DFT results

Calculations on CsCl-type MgY with DFT (LDA) yield a bulk modulus of 46 GPa. Measurements on MgY (Pm-3m) find a bulk modulus of 42 GPa (Voigt average from measured stiffnesses).
With GW (G0W0 from PBE), we obtain for CaC2 in P42/mnm a calculated smallest direct gap of 4.535 eV.